Q: What does PBEsol on HSE06 geometries give for Mn on Y's site in cubic Y2O3 (Ia-3) (charge -1, spin 5/2, on the Y site with 6 O at a mean 2.28 Å, about S6 symmetry)?
A: The net spin on all the Mn atoms is 4.59 electrons, the net spin on all the O atoms is 0.36 electrons and the net spin on all the Y atoms is 0.04 electrons.